Simulation summary

Compound, Space group, experiment, Functional, Remark, Formation energy [eV atom⁻¹]
Hf6CrSnPb, P-6, -, OFR2, -, -0.17
WRh2, Pnma, -, DFT-PBEsol, -, -0.29
BaIn4Sb2, C2/m, -, DFT-PBEsol, -, -0.29
YCu4, I4/mmm, -, DFT-PBEsol, -, -0.12
W2Pt6Cu3Ag, I4mm, -, DFT-r2SCAN, -, -0.19
PbSe, P63/mmc, PbSe (Fm-3m): formation enthalpy = -24.6 kcal/mol (298 K), optB86b-vdW, doubtful: it includes the strain energy of another functional's geometry, -0.53
LaTaN2O, P21/m, -, DFT-HSE06, -, -2.03
Ta3Nb2V2N7, P3m1, -, DFT-r2SCAN, -, -1.29
Sr2Si3, Cmcm, -, PET-OMat-S (machine-learned potential), -, -0.39
Au6CuIn2, P42/mnm, -, DFT-r2SCAN, -, -0.12
RuCo2Al3, P4/mmm, -, DFT-r2SCAN, -, -0.60
AuZn5, P-62m, -, vdW-DF2, doubtful: it includes the strain energy of another functional's geometry, 0.10
Mg4ZnHg3F8, R-3m, -, PET-MAD-S 1.6 (machine-learned potential), -, -2.70
BaSrPt2In4, P-1, -, SevenNet-l3i5 (machine-learned potential), -, -0.67
ZrFeNi4, F-43m, -, DFT (LDA), doubtful: it includes the strain energy of another functional's geometry, -0.26
La6BiSbO6, Cm, -, DFT-r2SCAN, -, -3.11
RuPd5Pt3, Imm2, -, PET-OMat-S (machine-learned potential), -, 0.01
Zr4I4Br3Cl, P1, -, DFT (LDA), doubtful: it includes the strain energy of another functional's geometry, -1.51
Hf3ZrIr4Sn4, Pm, -, DFT (LDA), doubtful: it includes the strain energy of another functional's geometry, -0.54
Nb4InTe4Se4, F-43m, -, DFT-HSE06, doubtful: it includes the strain energy of another functional's geometry, -0.76
LaZr2Ir2, I4/mmm, -, r2SCAN+SOC, doubtful: it includes the strain energy of another functional's geometry, -0.86
Sc4AsS3, I4/mmm, -, BEEF-vdW, doubtful: it includes the strain energy of another functional's geometry, -1.77
Ba2BiSbO6, C2/m, -, BEEF-vdW, doubtful: it includes the strain energy of another functional's geometry, -2.12
Ru3CoNi2, Cm, -, TM, doubtful: it includes the strain energy of another functional's geometry, 0.12